Simulation summary

Within hybrid DFT (HSE06), Pb2CdSnS4 (P4mm) (+1.5% biaxial strain in the (001) plane) is found to have a calculated lowest direct bandgap of 0.456 eV. Within DFT (r2SCAN), B19 TiAu (Pmma, orthorhombic) (-0.75% uniaxial strain along [010]) is found to have a net magnetic moment μ of 0.6 μB/atom. RhPt6Ag3 (P3m1, trigonal) was studied in MACE-MPA-0 (machine-learned potential) (remark: without LO-TO splitting), where its highest phonon wavenumber at q = 0 (without LO–TO splitting) equals 173 cm^-1. BaNiCu2 (R3m, rhombohedral) was studied in hybrid DFT (HSE06), where its DOS near EF (about ±0.2 eV) equals 0.376 states/eV per atom and its average electron speed at the Fermi level equals 6.941 10⁵ m/s. Mg2Y3Al (P-3m1, trigonal) was studied in PET-OMat-S (machine-learned potential), where its enthalpy of formation equals -0.2 eV per atom. Within DFT (PBEsol), WRh2Co (Ama2, orthorhombic) is found to have a calculated E_gap of 0.0 eV. Cr2TiNbN4 (Cm, monoclinic) was studied in DFT (r2SCAN), where its net magnetic moment μ equals 0.0 μB/atom. Within DFT (r2SCAN), Pd3AuSn6 (R-3m, rhombohedral) is found to have a volume per atom of 22 Å^3/atom.